Simulation summary

formula  space group  theory  result
BeGe(BO3)2  R-3  r2SCAN  crystal density 4.32 g/cm3; energy of cohesion 5.97 eV per atom
LiFeRh2  Fm-3m  PBE  crystal density 8.71 g/cm3; energy above the convex hull of competing phases -8 meV atom⁻¹; energy of cohesion 4.63 eV per atom; total density of states (TDOS) at E_F 0.66 per eV per atom
NiRhVO5  C2/c  r²SCAN+U  crystal density 5.06 g/cm3; energy above the convex hull of competing phases 42 meV atom⁻¹
NaAgSe  P63mc  r2SCAN  crystal density 4.56 g/cm3; energy above the convex hull of competing phases 82 meV atom⁻¹; energy of cohesion 2.82 eV per atom
Ti2CuC  P63/mmc  r2SCAN  crystal density 5.51 g/cm3; energy of cohesion 5.68 eV per atom; total density of states (TDOS) at E_F 0.84 per eV per atom
RbLu2TaO6  Cm  r²SCAN+rVV10  crystal density 8.95 g/cm3; energy above the convex hull of competing phases 40 meV atom⁻¹; energy of cohesion 6.91 eV per atom
LuRh4Al3  Cmmm  r2SCAN  crystal density 9.53 g/cm3; energy above the convex hull of competing phases 60 meV atom⁻¹; energy of cohesion 5.68 eV per atom; total density of states (TDOS) at E_F 0.23 per eV per atom
Cd3AsI3  Cm  r²SCAN+rVV10  crystal density 5.14 g/cm3; energy above the convex hull of competing phases 22 meV atom⁻¹; energy of cohesion 2.12 eV per atom